Computed values

## quartz (SiO2) (space group P3_221), F_i–N_O, net spin 1 μB at charge +1 and 0 μB at charge 0
HSE06 results
remark: from an extrapolated curve; such barriers missed their lab check, and real ones can be far lower
classical capture barrier from the configuration-coordinate curves (hole capture at charge 0): 0.02 eV

## diamond cubic Si (space group Fd-3m), F_i–Pt_Si, net spin 1 μB at charge 0 and 0 μB at charge -1, in a metastable form at charge 0
r²SCAN results
remark: from an extrapolated curve; such barriers missed their lab check, and real ones can be far lower
classical capture barrier from the configuration-coordinate curves (hole capture at charge -1): 0.24 eV

## 4H-SiC, S_C–Ge_Si, on the hexagonal site of C and the hexagonal site of Si, net spin 0 μB at charge +2 and 1 μB at charge +1
r²SCAN results
remark: the pair isn't bound at some charges; from an extrapolated curve; such barriers missed their lab check, and real ones can be far lower
classical capture barrier from the configuration-coordinate curves (electron capture at charge +2): 0.06 eV

## α-Al2O3 (space group R-3c), vacancy of O next to a vacancy of O, net spin 0 μB at charge 0 and 1 μB at charge -1
r²SCAN results
remark: such barriers missed their lab check, and real ones can be far lower
classical capture barrier from the configuration-coordinate curves (electron capture at charge 0): 0.01 eV
Marcus capture barrier (electron capture at charge 0): 0.02 eV